Calculated properties

Compound & Space group & Method & Result \\
\hline
La$_{2}$Ni$_{3}$Ir & R-3m, #166 & r2SCAN & volumetric mass density 10.57 g/cc; energy above the lowest-energy combination of other phases 18 meV per atom; atomisation energy per atom 5.25 eV per atom; total density of states (TDOS) at E$_{F}$ 0.71 per eV per atom \\
LaAuO & Pnma, #62 & r2SCAN+rVV10 & E$_{f}$ -2.23 eV per atom \\
Li$_{2}$HfN$_{2}$ & P-3m1, #164 & r2SCAN & V/N 9.9 Å3/atom \\
MnOsSi2 & Fm-3m & r2SCAN & volumetric mass density 10.62 g/cc; energy above the lowest-energy combination of other phases 191 meV per atom; atomisation energy per atom 5.40 eV per atom; total density of states (TDOS) at E$_{F}$ 0.55 per eV per atom \\